DFT results

Formula	Case	Method	Remark	+1/0 CTL referenced to the VBM of amorphous Al2O3 [eV]
hydrogen interstitial near the heterointerface of an amorphous Al2O3 film on amorphous SiO2	2.5 Å from interface 2 in a-Al2O3, bonded to 1 O for q = +1 and to 2 Al for q = -1	TASK	one site in one model; a metastable level in HSE06; its depth differs with its charge; the same calculation in HSE06 missed its lab check	4.62